Compound; System; Method; Remark; Anion vertical detachment energy [eV]
gaseous MoCl4(NEtMe); name: tetrachloro(ethylmethylamido)molybdenum; B2GP-PLYP-D3(BJ)//ωB97X-D3(BJ); "not checked against measurements; spin-contaminated"; 3.87